DFT results

Ta5NbC6 (Pmmm), +1.5% biaxial strain in the (001) plane by GGA-PBEsol → near-Fermi-level density of states (DOS, window half-width ≈ 0.4 eV) 0.324 states/eV per atom, energy relative to the unstrained structure 10.31 meV per atom, mean in-plane stress (negative in compression) 10.05 GPa
Zr2TiC (P63/mmc), +0.8% biaxial strain in the (0001) plane by GGA-PBEsol → out-of-plane strain normal to (0001) -0.551 %
Zr2CSn MAX phase (P63/mmc), +1.5% biaxial strain in the (0001) plane by SevenNet-0 (machine-learned potential) → volume per atom 18.5 Å³/atom
TiTaGeSi3 (C2), -3.6% biaxial strain in the (100) plane, other dimensions held by PET-OMAD-S (machine-learned potential) → energy relative to the unstrained structure 49.99 meV per atom, mean in-plane stress (negative in compression) -16.80 GPa
Ti3SiO8 (Cmmm, no. 65), [010]–[100] shear strain: +3.6% by GGA-PBE → calculated E_gap 1.65 eV
VSnS4 (Cmmm, no. 65), under 6 GPa by r²SCAN → net magnetic moment μ 0.18 μ_B/atom
CoNi3GeSi3 (Pm, no. 6), +1% isotropic strain within the (010) plane by MACE-MPA-0 (machine-learned potential) → volume per atom 12.4 Å³/atom
WTe2, sheet, under an in-plane biaxial strain of -0.75% by PW91 → calculated E_gap 0.00 eV
Cd3SSe2 (I-4m2, no. 119) by revPBE+D3(BJ) → modulus of rigidity (Hill average) 11.92 GPa, Young's modulus (Voigt–Reuss–Hill average) 33.28 GPa, C11 74.77 GPa, C12 37.30 GPa, C13 48.73 GPa
Sn2CSi5 (Cmm2, no. 35) by revPBE+D3(BJ) → formation enthalpy 0.36 eV/atom
SnSi3 (P-4m2) by GGA-PBEsol → bulk modulus B 76 GPa
MnFeO3 (R3c, no. 161) by TPSS (remark: not the ground state; doubtful) → near-Fermi-level density of states (DOS, window half-width ≈ 0.2 eV) 0.533 states/eV per atom, near-E_F spin polarization -23.16 %